Simulation summary

## H adatom on Rh(111) already carrying 6.0 Cl atoms/nm², simulation cell of 1.01 nm² in the surface plane
rev-vdW-DF2 results
nearest surface Rh distance from adsorbate H: 1.79 Å